According to HSE, PtAg in No. 221 has a density of states within about 0.2 eV of the Fermi level of 0.684 states/eV per atom and a mean Fermi velocity of 4.183 10⁵ m/s.
At the GGA-PBEsol level, NaGeAs in No. 186 shows a volume of 23.3 Å³ per atom.